{"compound": "AlZn3Mg2", "space_group": "R-3m, #166", "system": "-0.8% biaxial strain in the (0001) plane", "method": "DFT-r2SCAN", "density of states within about 0.2 eV of the Fermi level [states/eV per atom]": 0.306, "energy relative to the unstrained cell [meV/atom]": 0.947, "mean in-plane stress, positive in tension [GPa]": -0.998}